{"formula": "OTi₃Zn₂", "sg": "P4₁32", "xc": "r2SCAN+rVV10", "modulus of rigidity [GPa]": 104, "Young's modulus [GPa]": 255}
{"formula": "BeP₂Sn", "sg": "I4̄2d", "xc": "r2SCAN+rVV10", "V/N [Å3/atom]": 20}
{"formula": "CuNbS₄Tl₂", "sg": "C2/c", "xc": "HSE06", "calculated electronic band gap [eV]": 2.5}
{"formula": "MnSTe₄Zn₄", "sg": "I4̄", "xc": "r2SCAN+rVV10", "mass per unit volume [g/cc]": 5.35, "ΔE vs. competing phases [meV/atom]": 58, "atomisation energy per atom [eV atom⁻¹]": 2.92}